## m-ZrO2 (-111) slab in vacuum (P21/c, 6 cation layers), with 2 H2O taken up on each face, doped with 2 Gd for Zr and 1 O vacancy per 44 Å² cell, dopants in the outermost cation layer
PBEsol on r2SCAN+rVV10 geometries results
remark: not checked against measurements
ΔE_sol (host + bixbyite Gd2O3 → doped host + monoclinic ZrO2): -0.221 eV per Gd

## a free-standing (101) film of 6 cation layers cut from tetragonal (P42/nmc) HfO2, indexed on a 3.6 × 3.6 × 5.2 Å cell, with 2 H2O taken up on each face, doped with 2 Gd for Hf and 1 O vacancy per 45 Å² cell, dopants in the outermost cation layer at the face with the lower vacuum level before doping
PBEsol on r2SCAN+rVV10 geometries results
remark: not checked against measurements; includes the doped film's leaving its phase
ΔE_sol (host + bixbyite Gd2O3 → doped host + monoclinic HfO2): -0.710 eV per Gd

## m-Hf0.5Zr0.5O2 (-111) slab in vacuum (P21/c, 6 cation layers), Hf and Zr in alternate planes, with 2 H2O taken up on each face, doped with 2 Gd for Hf and 1 O vacancy per 44 Å² cell, dopants in the second cation layer at the face with the higher vacuum level before doping
r2SCAN on r2SCAN+rVV10 geometries results
remark: not checked against measurements
ΔE_sol (host + bixbyite Gd2O3 → doped host + monoclinic HfO2): 0.500 eV per Gd

## free-standing rutile (P42/mnm) TiO2(110) slab with 6 cation layers, 2×1 cell, bare, doped with 2 Gd for Ti and 1 O vacancy per 38 Å² cell, dopants in the outermost cation layer
r2SCAN on r2SCAN+rVV10 geometries results
remark: not checked against measurements; includes a lasting rearrangement of the host
solution energy (taking up bixbyite Gd2O3 and giving off rutile TiO2): 0.338 eV per Gd
change in the vacuum level difference across the slab relative to the undoped slab (surface closer to the dopants minus surface farther away): -0.49 eV